DFT results

lithium lanthanum oxide (LiLaO<sub>2</sub>) (P2<sub>1</sub>/c, No. 14) by r2SCAN => magnetization M 0.00 μB/atom
PbCd<sub>5</sub>O<sub>10</sub>B<sub>2</sub> (Pnma, No. 62) by r2SCAN => magnetization M 0.00 μB/atom
Zn<sub>2</sub>Mg<sub>9</sub>As<sub>4</sub>Te<sub>5</sub> (I-4m2, No. 119), (101)-oriented surface by r2SCAN+rVV10 (remark: may be polar) => surface energy 0.56 J/m^2
rubidium titanium chloride (RbTi<sub>6</sub>Cl<sub>7</sub>) (P3, No. 143) by r2SCAN+rVV10 => calculated E<sub>g</sub> 0.00 eV
Ir<sub>2</sub>SnTe<sub>2</sub>Se (P2<sub>1</sub>, No. 4) by HSE06 => calculated E<sub>g</sub> 0.66 eV
YTiNbO6 (P21/c) by HSE06 => calculated minimum direct band gap 4.95 eV, calculated SOC-corrected band gap 4.95 eV
chalcopyrite InAuTe<sub>2</sub> by r2SCAN+rVV10 => ΔH<sub>f</sub> -0.24 eV per atom
Ti4Ir2C3 (P-3m1) by r2SCAN => bulk modulus 250 GPa
HgAg<sub>2</sub>SiO<sub>4</sub> (Fmm2, No. 42) by HSE06 => calculated E<sub>g</sub> 1.05 eV
lead hafnium nitride (Pb<sub>4</sub>Hf<sub>9</sub>N<sub>6</sub>) (R-3m, No. 166), (0001)-oriented surface by r2SCAN => surface energy 0.09 J/m^2
cesium lithium telluride (CsLiTe) (P4/nmm, No. 129) by r2SCAN+rVV10 => V/N 34.5 Å3/atom
NaGe<sub>30</sub>MoTe<sub>32</sub> (R3m, No. 160) by r2SCAN+rVV10 (remark: the magnetic order is undecided) => maximum local moment m<sub>max</sub> 2.20 μ_B, μ<sub>0M</sub> 0.02 T, energetic preference for ferromagnetism over the lowest-lying alternative ordering 1 meV per magnetic atom
Cu<sub>31</sub>YCa<sub>15</sub>SrO<sub>64</sub> (P1, No. 1) by r2SCAN+U => ΔH<sub>f</sub> -1.53 eV per atom
ordered Ga<sub>0.25</sub>Al<sub>0.75</sub>Sb (I-42m, No. 121) by r2SCAN+rVV10 => calculated density 4.56 g/cm³, formation energy with respect to competing phases 2 meV/atom, cohesive energy 3.40 eV per atom
RbAlTiO4 (Pna21) by r2SCAN => ΔH<sub>f</sub> -3.05 eV per atom
W<sub>2</sub>In<sub>6</sub>TeO<sub>18</sub> (P321, No. 150) by r2SCAN => V/N 12.3 Å3/atom